Calculated properties

With r2SCAN+SOC, we obtain for ordered Hf0.5Ti1.5AlC (space group P3m1) a density of states within about 0.4 eV of the Fermi level of 0.352 states/eV per atom.

Calculations on an atomically thin sheet of Ge6SnSe8 with DFT-HSE06 yield a calculated widest gap near the Fermi level of 1.191 eV and a calculated gap between filled and empty levels of 1.191 eV.

Calculations on a sheet of HfTeHI (space group R3m) (1 layer) with r2SCAN+D3(BJ) yield a hole mass (harmonic mean over directions) of 0.674 m_e.

Calculations on a neutral Au vacancy in Ba2AuInO4 (space group P4/mmm) (32-site supercell, all Δμ = 0 relative to the elemental phases) with DFT-PBEsol yield a formation energy of 1.70 eV.

Calculations on LiNaPb2Br6 (space group R3) with DFT-PBEsol yield an electron effective mass of 0.97 m_e.

With DFT-PBEsol, we obtain for MgPd3Cu2 (space group P-3m1) (remark: without LO-TO splitting) a highest zone-center phonon of 311 cm-1.

Calculations on Pt2Se3S (space group P2/m) with rev-vdW-DF2 yield a volume of 20.9 Å³/atom.

With DFT-HSE06, we obtain for Mn2FeGe(1 1 0) surface (space group F-43m) (slab thickness = 4.0 Å) (remark: doubtful) a work function of 4.08 eV.

With rev-vdW-DF2, we obtain for a neutral H interstitial in bromine chloride (BrCl) (space group Cmcm) (bromine-rich, 32 atoms/cell) a formation energy of 0.88 eV.

Calculations on a Se-for-I substitution in CaMn2I6 (space group P-31m) (1 of 18 replaced) with DD-PBE0 yield a calculated widest gap near the Fermi level of 2.333 eV, a net spin moment of the cell of 29 μB and a largest spin moment on one atom of 4.526 μB.

Experimentally, U3Sb4 (I-43d) has an ordered moment of 1.72 μB (Th3P4 type, for U, U1-4 sites, net moment along [001]). Calculations on U3Sb4 (space group I-43d) with LDA+U (remark: doubtful: the moment doesn't fit the electron count, so bands are partly filled on this k-mesh) yield a largest spin moment on one atom of 2.605 μB.

With SCAN, we obtain for a neutral Cd-on-Pb antisite in Pb2CdS3 (space group P-3m1) (24-atom cell, from the pure elements) (remark: doubtful: it includes the strain energy of another functional's geometry) a formation energy of 0.10 eV.

Calculations on an Au-for-Hg substitution in AgHg2AlTe4 (space group I-42m) (1 of 8 replaced) with TASK (remark: doubtful) yield a net spin moment of the cell of 0.256 μB and a largest spin moment on one atom of 0.039 μB.

Calculations on MgIn3Ga2O8 (space group Imm2) with vdW-DF3-opt1 (remark: doubtful: it includes the strain energy of another functional's geometry) yield an energy of mixing from MgGa5O8 and MgIn5O8 in the F-43m structure of 15.87 meV/atom.

Calculations on Sc5Ru4In(1 0 1) surface (space group P4/mmm) (slab thickness = 9.4 Å) with DFT-HSE06 yield a density of states within about 0.2 eV of the Fermi level of 0.511 states/eV per atom.

With DFT-r2SCAN, we obtain for MnCo3Ga2 (space group P-3m1) a density of states within about 0.4 eV of the Fermi level of 0.644 states/eV per atom, a spin polarisation near the Fermi level of 13.86 % and a largest spin moment on one atom of 3.235 μB.

With EAM (force field), we obtain for Fe3Co2Ni5 (space group P2/m) a bulk modulus of 157 GPa.

Calculations on NiSeS (space group P213) with DFT-r2SCAN yield a volume of 16.0 Å³/atom.

Calculations on ordered Bi2S0.5Te2Se0.5 (space group Cm) with rev-vdW-DF2 yield an energy of mixing from Bi4STe5 and Bi4SSe5 in the Cm structure of -7.517 meV/atom.

Calculations on the (10-10) surface of Mg6IrPd2 (space group P-3m1) (7.9 Å film) with DFT-PBEsol (remark: doubtful) yield a density of states within about 0.2 eV of the Fermi level of 0.411 states/eV per atom.

Calculations on MoMnIrSi (space group F-43m) with vdW-DF (remark: doubtful: it includes the strain energy of another functional's geometry) yield a formation energy of -0.30 eV/atom.

Calculations on kotulskite (palladium monotelluride) with PBEsol+DMFT yield a largest lasting moment of a d shell in the paramagnet of 0.028 μB, a largest instantaneous moment of a d shell of 0.747 μB and a mass enhancement of the quasiparticles of 1.032.

With DFT-HSE06, we obtain for a vanadium-for-W substitution (next to 6 Se) in ordered W0.75Mo0.25Se0.75Te1.25 (space group P3m1) (1 of 9 replaced) (remark: doubtful: the moment doesn't fit the electron count, so bands are partly filled on this k-mesh) a calculated widest gap near the Fermi level of 0.379 eV, a calculated gap between filled and empty levels of 0.000 eV, a net spin moment of the cell of 0.500 μB and a largest spin moment on one atom of 1.468 μB.

With DFT (LDA), we obtain for Pb6STe4Se (space group Cm) (remark: doubtful: it includes the strain energy of another functional's geometry) an energy of mixing from Pb6STe5 and Pb6SSe5 in the C2/m structure of 5.080 meV/atom.

Calculations on Ca4GeSe5 (space group I4) with DFT-HSE06 yield a calculated widest gap near the Fermi level of 2.898 eV and a calculated gap between filled and empty levels of 2.898 eV.

With DFT-PBEsol, we obtain for Y3Ag2Si4 (space group C2/m) a density of states within about 0.2 eV of the Fermi level of 0.328 states/eV per atom, a shear modulus (Hill average) of 58.95 GPa, a Young's modulus (Hill average) of 147.4 GPa, a Poisson's ratio (Hill average) of 0.250, a longitudinal speed of sound in a polycrystal of 5.609 km/s and a transverse speed of sound in a polycrystal of 3.239 km/s.

Calculations on V3CrAl2C2 (space group P3m1) with SevenNet-l3i5 (machine-learned potential) yield a volume of 11.9 Å³/atom.

With DFT-HSE06, we obtain for a Cu-for-Zn substitution (site 1 of 2) in ordered Cd0.2Zn0.8O (space group I-4m2) (1 of 20 replaced) (remark: doubtful: it includes the strain energy of another functional's geometry) a substitution energy of 2.28 eV.

Calculations on a (11-20) thin film of Zr3O (thickness ≈ 11 Å) with DFT-PBEsol yield a density of states within about 0.2 eV of the Fermi level of 0.880 states/eV per atom.

With DFT-PBEsol, we obtain for MgSc3Ir2(1 1 0) surface (space group P4/mmm) (slab thickness = 4.4 Å) a surface energy of 1.38 J/m2.

Calculations on an Ag-for-Pd substitution (site 3 of 4) in Pd9NiIn2 (space group P4/mmm) (1 of 18 replaced) with DFT-HSE06 (remark: doubtful: it includes the strain energy of another functional's geometry) yield a substitution energy of 0.46 eV.

Calculations on InAu2Bi (space group Pmma) with DFT-r2SCAN yield a density of states within about 0.4 eV of the Fermi level of 0.388 states/eV per atom.